| Crystal | Symmetry | Case | Theory | Remark | Net magnetic moment [μB/atom] | experiment |
|---|---|---|---|---|---|---|
| CoPdB | Fmmm | - | WC | - | 0.30 | - |
| Br$_{4}$CuNaRb | I$\bar{4}$m2 | - | revPBE | doubtful: the smearing may have much effect on the result | 0.00 | - |
| Ag$_{3}$Fe$_{2}$MnO$_{6}$ | P$\bar{3}$m1 | - | DFT-r2SCAN | - | 0.00 | - |
| HNi$_{2}$ | R$\bar{3}$m | spins alternating (11-20) planes | DFT-PBE | - | 0.00 | - |
| CuGaInO$_{4}$ | R3m | +2% uniaxial strain along [0001] | SCAN | - | 0.15 | - |
| HfVSe4 | P2/m | - | PBE+D3(BJ) | - | 0.19 | - |
| MnO$_{4}$Se | Cmcm | - | PBE+U | not the ground state | 0.83 | - |
| Cu$_{2}$MnO$_{4}$Sn | Pmn2$_{1}$ | - | PBE+U | - | 0.62 | - |
| CoFe$_{3}$Ni$_{4}$Pd$_{4}$ | Pmm2 | +1.6% biaxial strain in the (001) plane | DFT-PBEsol | - | 1.20 | - |
| Fe3CoMnNi | P4mm | - | optB88-vdW | doubtful | 0.86 | - |
| CoF$_{6}$RbRh | Imma | - | DFT-r2SCAN | - | 0.00 | - |
| CdCrSe$_{2}$ | R3m | -1% uniaxial strain along [11-20] | DFT-PBE | - | 1.00 | - |
| SnReSe4 | P-3m1, trigonal | - | rev-vdW-DF2 | - | 0.15 | - |
| Fe | I4/mmm | -1.5% biaxial strain in the (001) plane, other dimensions held | DFT-PBEsol | - | 0.00 | Fe (bct, I4/mmm): saturation moment per atom = 2.2 μB (40 K, 0.8 nm film on MgO(001), Au capped, polarised neutron reflection) |
| B2 AuMn | Pm$\bar{3}$m | -3% biaxial strain in the (111) plane | WC | - | 0.00 | - |
| L21 GaMnNi$_{2}$ | - | - | DFT-PBEsol | - | 0.99 | saturation moment per atom = 1.04 μB (L21, spontaneous magnetisation at 4.2 or 5 K) |
| Cu$_{2}$NNi$_{2}$ | P4/mmm | +1.6% uniaxial strain along [110] | DFT-PBE | - | 0.08 | - |
| Co$_{3}$Pt | Pm$\bar{3}$m | at 20 GPa | DFT (LDA) | - | 1.19 | - |
| NiO$_{4}$W | P2/c | spins ferromagnetic | LDA+U | - | 0.33 | - |
| FeNNi | P4/mmm | - | DFT-PBE | - | 0.81 | - |
| sidorenkite (CMnNa$_{3}$O$_{7}$P) | - | - | DFT (LDA) | - | 0.38 | - |
| Cl$_{2}$Co | C2/m | - | HSEsol | - | 0.00 | - |
| Hf2TiVO8 | Cm | -1.5% uniaxial strain along [001] | DFT-PBEsol | - | 0.08 | - |
| AlFeLa$_{2}$O$_{6}$ | P4/mmm | - | WC | doubtful | 0.25 | - |
| NbO$_{4}$Ti | I$\bar{4}$m2 | - | DFT-PBEsol | - | 0.10 | - |
| Al$_{2}$LaO$_{6}$Ti | I$\bar{4}$2m | at 1.5 GPa | HSEsol | - | 0.10 | - |
| rhombohedral BiFeO3 | R3c | at 5 GPa | DFT-PBEsol | - | 0.00 | BiFeO3 (perovskite): saturation moment per atom = 0.01 μB (in a saturating field, 5 K, weak ferromagnetism of canted antiferromagnet, epitaxial film, SQUID magnetometry) |
| Co$_{2}$Mn$_{2}$N | Cmmm | +1.5% uniaxial strain along [100] | DFT-r2SCAN | - | 1.67 | - |
| As$_{2}$Fe$_{2}$K | I4/mmm | +0.5% uniaxial strain along [100] | DFT-r2SCAN | - | 0.46 | - |
| RuAl3 | Cmmm | on the lattice of AgAl3 | DFT-PBE | - | 0.06 | - |
| BiMnSbSe$_{4}$ | - | 2D slab | LAK | - | 0.71 | - |
| FeMo$_{3}$N$_{4}$ | P2/m | - | RPBE | - | 0.37 | - |